DFT results

Ni2BaO3 in Cmmm, orthorhombic by GGA-PBEsol → formation energy from the elements -1.5 eV/atom